aqueous oxidation of the Si-As bond of SiF3-AsH2 (a cluster model of arsenic-doped silicon) by peracetic acid, 3 additional explicit water molecules, 1 M etchant, stepwise oxidation by ωB97M-V/C-PCM//B3LYP-D4 (remark: this method missed its lab check) → Gibbs energy of the reactant complex relative to the separated reactants (25 °C) 35.2 kJ/mol, Gibbs energy of the first transition state relative to the separated reactants (Si-O forms and H transfer, 25 °C) 47.2 kJ/mol, Gibbs energy of the intermediate relative to the separated reactants (adduct, 25 °C) 39.0 kJ/mol, Gibbs energy of the second transition state relative to the separated reactants (As-O forms, Si-As breaks, O-O breaks and H transfer, 25 °C) 74.3 kJ/mol, Gibbs energy of the product complex relative to the separated reactants (25 °C) -372.5 kJ/mol
amorphous In-Ga-Zn-O (In:Ga:Zn = 1:3:6), Zn atom (bonded to 4 O; 2.11 Å from the defect) at an O vacancy (charge +2; the missing O was bonded to 4 Zn; nearest metals Zn at 2.1 Å, Zn at 2.6 Å, Zn at 2.8 Å, Zn at 2.9 Å and Ga at 3.5 Å) by LAK on r2SCAN geometries (remark: such values missed their lab check; a learned potential made the glass) → quadrupole coupling C_Q of ⁶⁷Zn 30.4 MHz
originally bare rutile-type GeO$_2$(110) slab with 0.9 O nm⁻² removed and 2 Cl added in place of each, reaction O(surface) + Cl2(g) → 2 Cl(surface) + 1/2 O2(g), 1.07 nm² supercell by RPBE//r2SCAN+rVV10 (remark: not checked against measurements; sensitive to the slab's thickness) → mean reaction energy (from zero up to this coverage) 0.10 eV
beryllium-doped HfO$_2$ in the polar Pca2_1 phase, Be on 3.12% of cation sites with compensating V_O on 1.56% of O sites, ε = +2% (biaxial), (001) film, Hf$_{31}$BeO$_{63}$ SQS supercell, uniform P reversal, oxygen moving across the cation planes via a Pbcm structure by r2SCAN+rVV10 (remark: not checked against measurements) → switching barrier 171.7 meV per formula unit, energy of the reversed state relative to the start, with the dopants left in place 19.1 meV per formula unit, spontaneous polarization (half the charge switched along c) 72.4 μC/cm²
SiCl(CH$_3$)$_3$ + PH$_3$ → CH$_3$Si(CH$_3$)$_2$PH$_2$ + HCl (gas-phase protonolysis) by transition-state theory with Eckart tunneling on ωB97M-V//ωB97X-D3(BJ) (remark: this method missed its lab check on rates) → log10 of the reaction probability per collision (100 °C, high-pressure limit) -26.6, log10 of the reaction probability per collision (200 °C, high-pressure limit) -21.8, log10 of the reaction probability per collision (300 °C, high-pressure limit) -18.6, log10 of the reaction probability per collision (400 °C, high-pressure limit) -16.4
an O vacancy near the interface of Hf0.5Zr0.5O2/SiO2 on Si(001), 0.1 Å into the amorphous SiO2 from interface 2, the first interface of SiO2 with Hf0.5Zr0.5O2, at a site bonded to 1 Hf + 1 Si + 1 Zr by hybrid DFT (HSE06) (remark: one site in one model; this method missed its lab check) → transition level above valence band of Si (+1/0) 1.02 eV, transition level below conduction band of Si (+1/0) 0.11 eV, transition level above valence band of amorphous SiO2 (+1/0) 4.50 eV, transition level below conduction band of amorphous SiO2 (+1/0) 2.97 eV, transition level above valence band of amorphous Hf0.5Zr0.5O2 (+1/0) 4.12 eV, transition level below conduction band of amorphous Hf0.5Zr0.5O2 (+1/0) 1.19 eV
reaction Cu(dmap)2* → Cu(CH$_3$N(CH$_3$)CH$_2$CH(CH$_2$)O)(dmap)* + H* on Al-terminated θ-CuAl$_2$(001) precovered with 2.7 C$_2$H$_5$ per nm², 1.83 nm² cell, dmap: 1-dimethylamino-2-propoxide by harmonic transition-state theory on RPBE//rev-vdW-DF2 (remark: the surface itself rearranges; may be too fast, as any rise to the separated fragments isn't counted) → log10 of the reaction probability per collision from the gas (300 °C, if the layer doesn't block it) -6.4
zinc blende CSi, Si$_{i}$, 3C polytype, charge 0, C2v symmetry, local vibrational mode: the 2nd highest of 4, mostly of atoms other than the defect's Si by DFT (r2SCAN) (remark: may lie within the host's longitudinal optical band) → isotope shift of the harmonic wavenumber (³⁰Si in place of ²⁸Si at the defect's Si) -2.6 cm-1